Calculated properties

* a-InGaZnO₄ functionalized with OH at 6.9 groups/nm², O atom (bonded to C; accepting an H bond from O) of intact adsorbed CO2, θ = 0.86 nm⁻²: PBEsol ΔSCF on r2SCAN+rVV10 geometries (remark: not checked against measurements; one small patch, and a learned potential made the glass; the surface is metastable, as it has a lower form; at best metastable, as a reacted form is lower; a bond of the surface opens) O 1s XPS chemical shift referenced to the O atom bonded to C in the free CO₂ molecule -5.24 eV